Simulation summary

crystal; space group; system; method; remark; work function φ [eV]
Cu4Ni; -; (110) slab, t_film ≈ 8 Å, surface ∥ parent {210}_cubic; r2SCAN; -; 4.5
MnY6As2; P-62m, #189; (10-10) surface plane, thickness t = 6.7 Å; PBEsol; -; 3.0
IrCo; R-3m; (10-11) surface, 9.1 Å film; HSE06; doubtful: the cells may be in different spin or electronic states, so their differences needn't come from the stated change; 4.8
HfVS2Se2; -; Cr substituting for V in a sheet, 1 in 6; PBEsol; -; 5.5